First-principles data

IrIn2 (space group I4/mcm) | GGA-PBEsol | volume per atom: 19.6 A^3/atom
D022 TaPd3 (space group I4/mmm) | LDA | density of electronic states g(E) within roughly 0.4 eV on either side of the Fermi level: 0.408 states/eV per atom
(110) cubic AlF6NaTl2 surface (space group #225), film thickness 11.7 Å | vdW-DF3-opt2 | ionisation energy: 6.96 eV
(11-20) trigonal Al3As3InSb surface (space group #156), film thickness 10.4 Å | PET-OMat-S (machine-learned potential) | surface energy σ: 0.46 J m⁻²
hexagonal Fe3Sn (space group #194), manganese on the tin site, 1-in-6 replacement | GGA-PBEsol | a-axis lattice constant: 5.306 Å | unit-cell edge length c: 4.246 Å | average distance from the impurity site to the 12 nearest atoms: 2.629 Å | ΔV/V (per-atom volumes): -1.865 %
(010) monoclinic Ag3Al5 surface (space group #8), film thickness 4.4 Å | LDA (remark: doubtful: it includes the strain energy of another functional's geometry) | surface energy σ: 1.15 J m⁻²
rhombohedral Ba3InO (space group #166), lead on the indium site, 1-in-7 replacement | HSE | density of electronic states g(E) within roughly 0.4 eV on either side of the Fermi level: 0.632 states/eV per atom
(010) monoclinic AuCa2Pd surface (space group #11), film thickness 4.5 Å | r²SCAN+SOC (remark: doubtful) | density of electronic states g(E) within roughly 0.2 eV on either side of the Fermi level: 0.543 states/eV per atom
Ag2InGaSe2Te2 (space group C2), (100) surface, 9.3 Å film | r²SCAN (remark: doubtful: the cells may differ in a second way, such as a distortion that only some of them made, so their differences needn't come from the stated change) | CBM depth below vacuum: 3.83 eV
Ti2V3Cu (space group R-3m) | PBEsol+DMFT | theoretical VBM–CBM gap: 0.00 eV
monoclinic ordered In0.375Ga0.625As (space group #6), neutral gallium antisite on the indium site (site 3 of 3), 32-atom supercell, elemental reference states | LDA (remark: doubtful: it includes the strain energy of another functional's geometry) | formation energy E_f: -0.10 eV
tetragonal AgCa2Ga3Pt4 (space group #115), neutral gallium vacancy (8-fold site), 30-atom supercell | r²SCAN | avg. 1NN radial relaxation around the defect (+ outward, − inward): 0.057 Å | maximum atomic displacement in the host lattice: 0.229 Å
SrIrGe3 (space group I4mm), (100) surface, 6.7 Å film | GGA-PBEsol | work function: 3.92 eV
(010) monoclinic Al7Co2Fe2 surface (space group #12), film thickness 7.4 Å | HSE03 | magnetic moment: 0.64 Bohr magnetons per atom
trigonal Li2N2U (space group #164), phosphorus on the nitrogen site, 1-in-18 replacement | MS-PBEl | density of electronic states g(E) within roughly 0.4 eV on either side of the Fermi level: 0.785 states/eV per atom | electron spin polarization in an energy window around EF: 75.98 % | net magnetic moment of the simulation cell (spin only): 17.95 μ_B | highest spin magnetic moment among all atomic sites: 1.966 μ_B
orthorhombic ordered Ta0.75Nb0.25W (space group #47), chromium on the niobium site, 1-in-4 replacement | MS-B86bl | density of electronic states g(E) within roughly 0.4 eV on either side of the Fermi level: 0.695 states/eV per atom
(100) tetragonal AgIn5Sb surface (space group #107), film thickness 4.9 Å | HSE (remark: doubtful: the cell's symmetry or starting geometry may have kept it from a lower structure) | work function: 4.04 eV
trigonal N2OTi6 (space group #162) | HSE (remark: doubtful: it includes the strain energy of another functional's geometry) | formation energy from the elements: -1.58 eV atom⁻¹
Ta5W4Mo (space group P4/mmm) | GGA-PBEsol | density of electronic states g(E) within roughly 0.2 eV on either side of the Fermi level: 0.680 states/eV per atom | isotropic shear modulus μ (Hill approximation): 81.75 GPa | Young's modulus (Voigt–Reuss–Hill average): 222.0 GPa | elastic tensor component C11: 385.9 GPa | elastic tensor component C12: 194.2 GPa | elastic tensor component C13: 199.6 GPa
rhombohedral Ca4NiO6 (space group #167) | HSE | theoretical max. energy gap near EF: 2.948 eV | theoretical energy gap between occupied and unoccupied states: 2.948 eV
monoclinic C6IrN2P4RhSr6 (space group #6) | rev-vdW-DF2 (remark: doubtful: it includes the strain energy of another functional's geometry) | enthalpy of mixing ΔH_mix from the Pm end members Sr3IrC3P2N and Sr3RhC3P2N: -6.853 meV/atom
BeHgZnTe3 (space group Imm2), (010) surface, 8.5 Å film | r²SCAN | surface energy σ: 0.26 J m⁻²
Na3AuIn2 (space group Fd-3m), neutral In vacancy, 24-atom cell, from the pure elements | PET-OMat-S (machine-learned potential) | formation energy E_f: 0.73 eV
trigonal Hf2S4Se2Ti (space group #164), arsenic on the selenium site, 1-in-8 replacement | r²SCAN+D3(BJ) | theoretical energy gap between occupied and unoccupied states: 0.000 eV
MgPtPdAg (space group Pmmm), neutral Mg vacancy, 32-atom cell, from the pure elements | r²SCAN-L (remark: doubtful: it includes the strain energy of another functional's geometry) | formation energy E_f: 2.80 eV
orthorhombic C2TiW (space group #25), tantalum on the titanium site, 1-in-8 replacement | OFR2 (remark: doubtful: it includes the strain energy of another functional's geometry) | substitution energy E_sub: -0.18 eV
tetragonal Ni3Sb (space group #139), neutral antimony vacancy, 32-atom supercell | r²SCAN | avg. 1NN radial relaxation around the defect (+ outward, − inward): -0.070 Å | maximum atomic displacement in the host lattice: 0.107 Å
cubic HfIrRhSc (space group #216), ruthenium on the rhodium site, 1-in-8 replacement | r²SCAN | a-axis lattice constant: 6.470 Å | average distance from the impurity site to the 8 nearest atoms: 2.795 Å | ΔV/V (per-atom volumes): -0.180 %
orthorhombic Se4SnSr2 (space group #40), chlorine on the selenium site (4-fold site), 1-in-16 replacement | PET-OMat-S (machine-learned potential) | substitution energy E_sub: -0.90 eV
(010) monoclinic Ca3NiPd surface (space group #11), film thickness 6.2 Å | optPBE-vdW | theoretical VBM–CBM gap: 0.00 eV
rhombohedral CuIn4Pt2 (space group #166), palladium on the platinum site, 1-in-8 replacement | GGA-PBEsol | substitution energy E_sub: 0.22 eV
(101) tetragonal Ir2RuW3 surface (space group #123), film thickness 5.4 Å | HSE12s | work function: 4.64 eV